Compound & Case & Method & Remark & Result \\
\hline
clean, 2×1-reconstructed (001) face of silicon & band of the bend of SiH bonded to Ge and two Si (2 modes per cell) at the reacting site after the step Si2H6(g) → Si2H5* + H* (at the two atoms of one dimer (bare Si and bare Ge)), 2.4 nm² surface cell & PBEsol & the product may have lower forms & harmonic wavenumber (intensity-weighted mean) 581 cm-1 \\
reaction ZrCl4* + SiH3* → ZrCl3* + SiH3Cl* on Si-terminated ZrSi2(021) (axes c < a < b) & - & rev-vdW-DF2 & this method puts whole depositions too far uphill & reaction energy (each species adsorbed separately) 0.89 eV \\